Calculated properties

[PBE0-D3(BJ)/SMD//B3LYP-D4] aqueous peracetic acid oxidation of Si–H in SiH2(SiH3)-H with HF present, a cluster model of Si, concerted oxidation pathway, 3 extra explicit waters, 1 mol L⁻¹ pre-associated etchant (remark: this method missed its lab check; the change with temperature is unreliable; another saddle is lower in this method): log10 of the Eyring rate per bond in s⁻¹ (80 °C, 1 mol/L of preassociated etchant) = -6.8
[r2SCAN-D4/SMD//B3LYP-D4] aqueous cleavage of the Si-N bond of SiCl(OH)2-NHSiH3 (a cluster model of nitride with leftover Cl) by HF with H3PO4, explicit solvation by 3 extra waters, 1 molar etchant in preassociated form, associative channel (remark: this method missed its lab check; the change with temperature is unreliable; ωB97M-V's Si-N barriers are far below those from measured etch rates): log10 of the Eyring rate per bond in s⁻¹ (80 °C, 1 mol/L of preassociated etchant) = 4.5, log10 of the Eyring rate per bond in s⁻¹ (160 °C, 1 mol/L of preassociated etchant) = 4.1
[r2SCAN-D4/SMD//B3LYP-D4] Si-Ge bond breaking by acid hydrolysis (H3O⁺, aqueous) in the Si(GeH3)3-GeH3 cluster model of SiGe, 3 additional explicit water molecules, 1 M etchant, direct pathway without adduct formation (remark: this method missed its lab check; the change with temperature is unreliable; probably too high, as the hydronium must stay beside the bond; ωB97M-V's barriers for Ge and SiGe are far above those from measured etch rates): log10 of the Eyring rate per bond in s⁻¹ (80 °C, 1 mol/L of etchant) = -16.9, log10 of the Eyring rate per bond in s⁻¹ (160 °C, 1 mol/L of etchant) = -13.3
[r2SCAN-D4/SMD//B3LYP-D4] OH⁻-mediated scission of the Ge-O bond in GeH3-OH, in water, extra explicit waters: 3, etchant: 1 M, mechanism: associative (remark: this method missed its lab check; the change with temperature is unreliable): log10 of the Eyring rate per bond in s⁻¹ (80 °C, 1 mol/L of etchant) = 6.7
[LC-ωPBE-D3(BJ)/SMD//B3LYP-D4] the aqueous cleavage of the Sn-O bond of Sn(CH3)2(OH)-OSn(OH)2CH3 (a cluster model of a tin-oxo resist) by H2O2 (keeping its O-O bond), 3 further explicit waters, etchant at 1 mol/L, a path on which the metal first binds the new group (remark: this method missed its lab check; the change with temperature is unreliable; rough, as its top isn't a saddle; the metal has fewer neighbors than in many solids, so may react far more easily than its film; the metal may hold too few waters; ωB97M-V's barriers on metals are below measured ones; forms with a further bridge, which can be much lower, were left out): log10 of the Eyring rate per bond in s⁻¹ (80 °C, 1 mol/L of etchant) = 8.6
[ωB97M-V/C-PCM//B3LYP-D4] Ge(GeH3)2(OH)-GeH3 as a germanium cluster model, Ge-Ge bond oxidized by H2O2(aq) with HF(aq), +3 explicit H2O, [preassociated etchant] = 1 M, stepwise oxidation (remark: this method missed its lab check; the change with temperature is unreliable; ωB97M-V's barriers for Ge and SiGe are far above those from measured etch rates): log10 of the Eyring rate per bond in s⁻¹ (80 °C, 1 mol/L of preassociated etchant) = -10.4
[ωB97M-V/C-PCM//B3LYP-D4] NH3-promoted aqueous hydrolysis of the Si-Si bond of SiH(OH)2-SiH3 (Si cluster model), extra explicit waters: 3, etchant: 1 M, mechanism: associative (remark: this method missed its lab check; the change with temperature is unreliable): log10 of the Eyring rate per bond in s⁻¹ (80 °C, 1 mol/L of etchant) = 3.5
[LC-ωPBE-D3(BJ)/SMD//B3LYP-D4] Si–N bond-breaking reaction of Si(NHSiH3)(OH)2-NHSiH3 (a cluster representing silicon nitride) with F⁻ and NH4⁺ in water, explicit solvation by 3 extra waters, 1 molar etchant in preassociated form, associative channel (remark: this method missed its lab check; the change with temperature is unreliable; ωB97M-V's Si-N barriers are far below those from measured etch rates): log10 of the Eyring rate per bond in s⁻¹ (80 °C, 1 mol/L of preassociated etchant) = 4.2